Calculated properties

Calculations on an In atom (neighbours O at 2.08, 2.12, 2.14 and 2.20 Å; nearest metal Ga at 3.01 Å; 5.13 Å from the defect) with the most spin in its sphere at an O vacancy holding one H (charge 0; as H on metal; the missing O was bonded to 2 Ga and 2 Zn; nearest metals Zn at 1.7 Å, Zn at 2.0 Å, Ga at 2.2 Å, Ga at 2.4 Å and Zn at 3.4 Å) in InGaZnO4 in the amorphous phase with DFT-r2SCAN (remark: a learned potential made the glass; this form is never the stable one in HSE06) yield a s-projected atomic spin population (PAW sphere) of 0.045 electrons, a p-orbital spin population in the atom's PAW sphere of 0.065 electrons and a local d spin magnetization in the PAW sphere of 0.017 electrons.